First-principles data

Task: estimate the r²SCAN+rVV10 result for C5H6FN3O3 in P2_1/m.
Answer: 11 component of the elastic stiffness tensor in Voigt notation 62.1 GPa, 12 component of the elastic stiffness tensor in Voigt notation 1.4 GPa, 13 component of the elastic stiffness tensor in Voigt notation 24.2 GPa, 22 component of the elastic stiffness tensor in Voigt notation 25.4 GPa, 23 component of the elastic stiffness tensor in Voigt notation 2.4 GPa and 33 component of the elastic stiffness tensor in Voigt notation 61.3 GPa

Q: What does r2SCAN meta-GGA give for Ca2Ir2Ga in C2/c?
A: The 44 component of the elastic stiffness tensor in Voigt notation is 35.2 GPa, the 55 component of the elastic stiffness tensor in Voigt notation is 45.5 GPa, the 66 component of the elastic stiffness tensor in Voigt notation is 37.0 GPa, the 15 component of the elastic stiffness tensor in Voigt notation is -24.6 GPa, the 25 component of the elastic stiffness tensor in Voigt notation is -0.4 GPa and the 35 component of the elastic stiffness tensor in Voigt notation is -7.9 GPa.

Task: estimate the r2SCAN meta-GGA result for ordered Cd0.75Zn0.25O in Cmmm.
Answer: 11 component of the elastic stiffness tensor in Voigt notation 211 GPa, 12 component of the elastic stiffness tensor in Voigt notation 119 GPa, 13 component of the elastic stiffness tensor in Voigt notation 90.6 GPa, 22 component of the elastic stiffness tensor in Voigt notation 237 GPa, 23 component of the elastic stiffness tensor in Voigt notation 116 GPa and 33 component of the elastic stiffness tensor in Voigt notation 190 GPa

Task: estimate the r²SCAN+rVV10 result for ZnSb2F8 in C2/m (remark: elastically unstable).
Answer: 11 component of the elastic stiffness tensor in Voigt notation 67.3 GPa, 12 component of the elastic stiffness tensor in Voigt notation 12.8 GPa, 13 component of the elastic stiffness tensor in Voigt notation 29.9 GPa, 22 component of the elastic stiffness tensor in Voigt notation 160 GPa, 23 component of the elastic stiffness tensor in Voigt notation 33.1 GPa and 33 component of the elastic stiffness tensor in Voigt notation 51.2 GPa

Task: estimate the r2SCAN meta-GGA result for Ca2PtRhO6 in C2/m.
Answer: 44 component of the elastic stiffness tensor in Voigt notation 57.0 GPa, 55 component of the elastic stiffness tensor in Voigt notation 73.7 GPa, 66 component of the elastic stiffness tensor in Voigt notation 69.1 GPa, 15 component of the elastic stiffness tensor in Voigt notation -0.7 GPa, 25 component of the elastic stiffness tensor in Voigt notation -3.2 GPa and 35 component of the elastic stiffness tensor in Voigt notation -9.8 GPa

Q: What does r2SCAN meta-GGA give for TaNb2C3 in C2/m?
A: The 44 component of the elastic stiffness tensor in Voigt notation is 254 GPa, the 55 component of the elastic stiffness tensor in Voigt notation is 248 GPa, the 66 component of the elastic stiffness tensor in Voigt notation is 218 GPa, the 15 component of the elastic stiffness tensor in Voigt notation is -46.5 GPa, the 25 component of the elastic stiffness tensor in Voigt notation is 46.8 GPa and the 35 component of the elastic stiffness tensor in Voigt notation is 0.7 GPa.

Q: What does r2SCAN meta-GGA give for ScIn3S6 in R3?
A: The 15 component of the elastic stiffness tensor in Voigt notation is -3.7 GPa.

Task: estimate the r2SCAN meta-GGA result for Ag5Ge in Cmmm.
Answer: 44 component of the elastic stiffness tensor in Voigt notation 42.1 GPa, 55 component of the elastic stiffness tensor in Voigt notation 32.8 GPa and 66 component of the elastic stiffness tensor in Voigt notation 37.3 GPa